Calculated properties

When crystalline TaZrC2 on amorphous HfO2 with 2 O/nm² between them is calculated with r2SCAN with HSE06 band edges (remark: a learned potential made the glass; doubtful), the hole barrier is 3.026 eV.
We ran r2SCAN with HSE06 band edges on MoPd on amorphous HfO2 (remark: a learned potential made the glass; doubtful) and found that its hole barrier is 3.553 eV.
When amorphous Si0.9B0.1O1.19N0.51 on 4H-SiC is calculated with r2SCAN with hybrid band edges (remark: a learned potential made the glass), the hole barrier is 1.297 eV.
When a MoTa/a-SiO<sub>2</sub> gate stack is calculated with r2SCAN with HSE06 band edges (remark: a learned potential made the glass; doubtful), the hole barrier is 5.307 eV.
When crystalline Ni3Os on amorphous ZrO2 is calculated with r2SCAN with HSE06 band edges (remark: a learned potential made the glass; doubtful), the hole barrier is 3.134 eV.
When a largely disordered MgZn/a-ZrO<sub>2</sub> gate stack, interfacial oxygen 2 nm⁻² is calculated with r2SCAN with HSE06 band edges (remark: a learned potential made the glass; doubtful), the hole barrier is 4.311 eV.
We ran r2SCAN with HSE06 band edges on a crystalline CdW/a-Al<sub>2</sub>O<sub>3</sub> gate stack, interfacial oxygen 7 nm⁻² (remark: a learned potential made the glass; doubtful) and found that its hole barrier is 3.403 eV.
We ran r2SCAN with hybrid band edges on a-Si<sub>0.7</sub>Al<sub>0.3</sub>O<sub>1.59</sub>N<sub>0.18</sub>/4H-SiC (remark: a learned potential made the glass) and found that its hole barrier is 2.444 eV.
When a-Zn<sub>0.9</sub>Hf<sub>0.1</sub>O<sub>1.1</sub>/4H-SiC is calculated with r2SCAN with hybrid band edges (remark: a learned potential made the glass), the hole barrier is 1.778 eV.
When ML PbI<sub>2</sub> supported on Al(110) is calculated with r2SCAN+rVV10 with HSE06 band edges (remark: this method failed a lab check: a barrier's change between two contacts, against spectra), the hole barrier is 2.729 eV.
When amorphous BeSiO3 on GaN is calculated with r2SCAN with hybrid band edges (remark: a learned potential made the glass), the hole barrier is 1.531 eV.
We ran r2SCAN+rVV10 with HSE06 band edges on ML Bi<sub>2</sub>Se<sub>3</sub> supported on RhTe<sub>2</sub> (remark: this method failed a lab check: a barrier's change between two contacts, against spectra) and found that its hole barrier is 1.351 eV.